[WC] RhCo (P63/mmc, hexagonal), (10-10) surface plane, d_slab = 9.1 Å: electron work function = 4.79 eV
[PET-OMat-S (machine-learned potential)] ordered Ta0.75Nb0.25C (Pm-3m, cubic), neutral vacant C site (VC) (next to 6 Ta), 32-site supercell, all Δμ = 0 relative to the elemental phases: energy of formation = 0.41 eV
[DFT (PBEsol)] alpha-cristobalite silicon(IV) oxide, (001) surface plane, d_slab = 8.8 Å: average nearest-neighbor distance = 1.592 Å, slab thickness between the outermost nuclei = 7.909 Å, shortest nearest-neighbor distance = 1.524 Å
[DFT (LDA)] Ti2SiGe (C2/m), (100) surface, 6.5 Å film (remark: doubtful: it includes the strain energy of another functional's geometry): surface energy γ = 1.31 J/m²
[DFT (PBE)] SnPbSi4C5Ge (Pm, monoclinic): ΔEf = 0.39 eV/atom
[DFT (PBEsol)] ordered AlSb0.75P0.25 (P-43m, cubic): optical anisotropy Δn (ne − no) = 0.000
[DFT (PBE)] Na3CuI4 (P-43m, cubic): unit-cell parameter a = 6.872 Å, theoretical density = 3.275 g/cm3, average nearest-neighbor distance = 2.826 Å, mean Na–neighbor distance (4 nearest neighbors) = 3.093 Å
[DFT (PBEsol)] Ti4InAlC2 (P-6m2), neutral Al-on-Ti antisite (site 1 of 2), 32-atom cell: near-Fermi-level density of states (DOS, window half-width ≈ 0.4 eV) = 0.400 states/eV per atom
[DFT (PBEsol)] CaBaHf2O6 (Amm2, orthorhombic): mean atomic volume = 13.7 Å^3/atom
[HSEsol] 2H-cadmium diiodide (P-3m1, trigonal), atomically thin sheet, 4 layers thick: electron affinity = 3.76 eV
[DFT (r2SCAN)] InGaAs2 (P3m1), neutral As interstitial, 36-atom cell: maximum host-atom displacement = 1.328 Å
[PBE+D3(BJ)] monoclinic caustic soda, (010) surface plane, d_slab = 5.1 Å: calculated E_gap = 2.49 eV
[WC] GST-124, atomically thin sheet (remark: doubtful): IP = 4.58 eV
[DFT (PBEsol)] Ta2AsP (Imm2): near-Fermi-level density of states (DOS, window half-width ≈ 0.2 eV) = 0.134 states/eV per atom
[HSEsol] InAl2As3 (Imm2, orthorhombic), (010) surface plane, d_slab = 6.2 Å: IP = 5.65 eV
[DFT (PBE)] lead(II) zirconate (P4mm, tetragonal): max. Γ phonon freq. (computed cell) = 774.3 1/cm
[DFT (LDA)] InSb, (010) film, about 9 Å thick, with Bi for the outermost Sb: electron work function = 4.53 eV
[DFT (PBE)] MoSSe, neutral vacant S site (VS) in a sheet, 36-atom simulation cell: calculated largest Eg near the Fermi energy = 0.947 eV, calculated electronic gap between occupied and empty levels = 0.947 eV
[DFT (LDA)] In4Te2SeS (Pm): mean atomic volume = 30.7 Å^3/atom
[r²SCAN+rVV10] ordered MgS0.5Se0.5 (P4/mmm, tetragonal), (110) surface plane, d_slab = 10.6 Å (remark: doubtful: it includes the strain energy of another functional's geometry): surface energy γ = 0.53 J/m²
[HSE06@PBE] HfSiC2 (P63mc, hexagonal), (10-10) surface plane, d_slab = 8.8 Å: electron affinity = 3.64 eV
[DFT (PBEsol)] YInAlGaO6 (R3, rhombohedral): electron band mass = 0.32 m_e
[PBEsol+D3(BJ)] Sb4SSeTe4 (Pm, monoclinic), atomically thin sheet, 2 layers thick (remark: doubtful): electron affinity = 5.16 eV
[DFT (PBE)] W2MoS3Se3, I on the Se site (ISe) (site 3 of 3) in a sheet, with 16.7% iodine (remark: doubtful: the moment doesn't fit the electron count, so bands are partly filled on this k-mesh): calculated largest Eg near the Fermi energy = 1.214 eV, calculated electronic gap between occupied and empty levels = 0.000 eV
[DFT (PBEsol)] aluminium thiophosphate (I-4, tetragonal), (100) surface plane, d_slab = 5.5 Å: surface energy γ = 0.04 J/m²
[DFT (r2SCAN)] Y3TiCd5Si6 (P31m, trigonal) (remark: doubtful: it includes the strain energy of another functional's geometry): ΔE_mix vs. P-3m1 YTi2Si2 and P-3m1 YCd2Si2 = -26.63 meV atom⁻¹
[DFT (PBEsol)] Fe2AlO4 spinel (Fd-3m, cubic) (remark: doubtful): near-Fermi-level density of states (DOS, window half-width ≈ 0.4 eV) = 0.391 states/eV per atom, electron spin polarization in an energy window around EF = -83.54 %
[DFT (PBE)] Ge (Ia-3), (110) surface, 7.4 Å film, hydrogen-capped: IP = 4.42 eV
[HSE06@PBE] ordered GeS0.5Se0.5 (P21/m, monoclinic), atomically thin sheet, 3 layers thick: electron affinity = 3.35 eV
[DFT (LDA)] yttrium hexaboride (Pm-3m, cubic), neutral interstitial Y (Y_{i}), 28-atom cell, Y-rich growth conditions (remark: doubtful): energy of formation = 3.92 eV
[DFT (r2SCAN)] ZrTi2SnS8 (P2, monoclinic), atomically thin sheet, 2 layers thick (remark: doubtful: the cells may differ in a second way, such as a distortion that only some of them made, so their differences needn't come from the stated change): IP = 6.59 eV
[DFT (PBE)] ZrVS4 (P2/m, monoclinic): near-Fermi-level density of states (DOS, window half-width ≈ 0.4 eV) = 0.488 states/eV per atom, electron spin polarization in an energy window around EF = 72.31 %, largest local spin magnetic moment μ_spin = 1.258 Bohr magnetons